Compound, Space group, Theory, Remark, Result
Hf2ZrC3, #164, r2SCAN meta-GGA, -, percent change in lattice parameter a per 1% change in volume 0.34; linear strain along c (%) per 1% increase in volume 0.33
Sr(OH)2·H2O, Pmc21, r2SCAN meta-GGA, signs depend on the cell's orientation, SHG coefficient d32 0.42 pm/V; SHG coefficient d31 0.24 pm/V; SHG coefficient d33 0.08 pm/V